Crystal & System & Functional & Remark & Absolute vacuum-level difference between the two surfaces [eV] & Δ(E_vac − E_VBM) relative to the bare film (bulk VBM, mean of the two faces) [eV] \\
\hline
free-standing (100) slab of nonpolar orthorhombic (Pbcn) HfO₂ with 6 cation layers & indexed on a 4.9 × 5.7 × 5.2 Å cell, with 1 H2O taken up on each face per 30 Å² cell & r2SCAN+rVV10 & not checked against measurements; sensitive to the arrangement of H & 0.00 & -0.61 \\